First-principles data

compound; symmetry; functional; remark; result
CaSbO2At; Cmcm, no. 63; DFT-r2SCAN; -; "theoretical smallest direct gap 3.19 eV; theoretical electronic band gap E_g with SOC included 2.29 eV; theoretical lowest direct energy gap with spin–orbit effects 2.47 eV"
Cs4HSeCl; I4mm, no. 107; r²SCAN+rVV10; -; theoretical smallest direct gap 2.47 eV
SrCeO2Br; Cmc2_1, no. 36; DFT-HSE06; -; theoretical smallest direct gap 2.07 eV
BaCuHgF6; C2, no. 5; DFT-HSE06; -; "theoretical smallest direct gap 4.80 eV; theoretical electronic band gap E_g with SOC included 4.76 eV"
YP5O14; P1, no. 1; DFT-HSE06; -; "theoretical smallest direct gap 7.47 eV; theoretical electronic band gap E_g with SOC included 7.45 eV"
CsIn2CrCl6; Pmn2_1, no. 31; r²SCAN+U+rVV10; -; theoretical smallest direct gap 1.29 eV
C2H6O6Zn; P2_1/c, no. 14; DFT-HSE06; -; "theoretical smallest direct gap 6.57 eV; theoretical electronic band gap E_g with SOC included 6.53 eV"
Na3FeS3; P2_1/c, no. 14; DFT-HSE06; -; theoretical smallest direct gap 2.85 eV
C15H10N4; P-1, no. 2; DFT-HSE06; -; "theoretical smallest direct gap 1.45 eV; theoretical electronic band gap E_g with SOC included 1.40 eV"
Mg7SBr12; R-3, no. 148; DFT-HSE06; -; "theoretical smallest direct gap 5.14 eV; theoretical electronic band gap E_g with SOC included 4.97 eV; theoretical lowest direct energy gap with spin–orbit effects 4.97 eV"
K3Nb2S11; C2/c, no. 15; DFT-HSE06; -; "theoretical smallest direct gap 2.35 eV; theoretical electronic band gap E_g with SOC included 2.32 eV"
C8H24AsInSi2; P-1; DFT-HSE06; -; "theoretical smallest direct gap 4.78 eV; theoretical electronic band gap E_g with SOC included 4.74 eV"
K3Dy3PaS8; R-3m, no. 166; r²SCAN+rVV10; 4f levels left out; "theoretical smallest direct gap 0.56 eV; theoretical electronic band gap E_g with SOC included 0.48 eV"
Ni2PtF8; C2/m; DFT-HSE06; -; "theoretical smallest direct gap 4.18 eV; theoretical electronic band gap E_g with SOC included 4.05 eV"
BiSbTeO6; P-31c; DFT-HSE06; -; "theoretical smallest direct gap 2.30 eV; theoretical electronic band gap E_g with SOC included 1.88 eV; theoretical lowest direct energy gap with spin–orbit effects 2.07 eV"
TmSc2In3Se6; C2/m, no. 12; r²SCAN+rVV10; 4f levels left out; theoretical smallest direct gap 0.90 eV
Tl3PaSb3S8; R-3m, no. 166; DFT-HSE06; -; theoretical smallest direct gap 0.85 eV
HfTeSe; P3m1, no. 156; DFT-HSE06; -; "theoretical smallest direct gap 1.32 eV; theoretical electronic band gap E_g with SOC included 0.00 eV"
NaTl3Mn2Cl8; P-3m1; DFT-HSE06; -; "theoretical smallest direct gap 4.78 eV; theoretical electronic band gap E_g with SOC included 4.34 eV"
Cs3TlSe3; C2/m; DFT-HSE06; -; "theoretical smallest direct gap 2.48 eV; theoretical electronic band gap E_g with SOC included 2.36 eV; theoretical lowest direct energy gap with spin–orbit effects 2.36 eV"
InGaSe3; P2_1/m, no. 11; r²SCAN+rVV10; -; theoretical smallest direct gap 1.53 eV
MgCd2NpO6; P21/c; DFT-HSE06; -; theoretical smallest direct gap 3.72 eV
Ag3AmS3; R-3, no. 148; DFT-HSE06; -; theoretical smallest direct gap 0.77 eV
Tl2AgNp2Se6; P-1; DFT-HSE06; -; theoretical smallest direct gap 0.43 eV